Computed values

Mg6PdGa2 (#189) by r2SCAN (remark: metallic, and in good metals electrons carry most of the heat) → bulk over shear modulus 1.88, longitudinal sound speed 4.99 km/s, transverse sound speed 2.79 km/s, mean sound speed 3.10 km/s, Debye temperature 346 K, minimum lattice thermal conductivity 0.82 W/(m K)
Ba2CaFeO6 (#225) by r2SCAN+U (remark: metallic, and in good metals electrons carry most of the heat) → bulk over shear modulus 1.91, longitudinal sound speed 6.02 km/s, transverse sound speed 3.34 km/s, mean sound speed 3.72 km/s, Debye temperature 460 K, minimum lattice thermal conductivity 1.2 W/(m K)